DFT results

Calculations on an isolated neutral Ar–Mn atom pair (CM-frame energies, classical scattering off the repulsive wall of the lowest electronic state found) with scalar-relativistic Hartree-Fock (remark: not checked against measurements) yield a momentum-transfer cross section (at 100 eV) of 3.42 Å², a momentum-transfer cross section (at 300 eV) of 1.89 Å², a momentum-transfer cross section (at 1000 eV) of 0.951 Å² and a momentum-transfer cross section (at 3000 eV) of 0.443 Å².